r²SCAN+rVV10 gives one Nb atom on defect-free freestanding single-layer 1H-MoSe2 (remark: this method missed its lab check) a penetration transition-state energy vs. free atom of -1.51 eV and an energy at the through-sheet saddle point with respect to bulk niobium of 5.26 eV.
LAK on r²SCAN geometries gives an O atom (bonded to 3 Ga; 3.42 Å from the defect) at interstitial H (charge +1; as a hydroxyl; nearest metals Zn at 2.4 Å, Ga at 2.6 Å, Ga at 2.6 Å, Zn at 2.8 Å and Zn at 2.8 Å) in amorphous GaZnO_x (Ga/Zn = 5/1) (remark: such values missed their lab check; a learned potential made the glass) an electric quadrupole coupling constant C_Q of the O-17 nucleus of 5.76 MHz.
rev-vdW-DF2 on r²SCAN+rVV10 geometries predicts that one H2 molecule in amorphous SiCN:H with a hydrogen content of 39 at.% (simulation cell Si36N22C28H54) (in the limiting constriction of one cell, whose centre lies 2.11 Å from the nearest atom of the undistorted network, shortest contact 1.90 Å for H···H) (remark: not checked against measurements; the glass is a bond-switching model; what the saddle joins is unconfirmed; the top is approximate, as no saddle converged) has an activation energy for permeation, from the gas phase to the top of the easiest path through the glass of 0.09 eV and an ETS − E_min for diffusion (TS: highest point of the easiest path through the glass, min: lowest-energy site) of 0.20 eV.
r2SCAN meta-GGA predicts that the APB on (110) in cubic indium(III) arsenide (InAs) in F-43m (after in-plane rigid-body translation from the ideal structure, hole concentration 10×10²⁰ cm⁻³) (remark: not checked against measurements) has a fault energy per unit area of 344 mJ/m².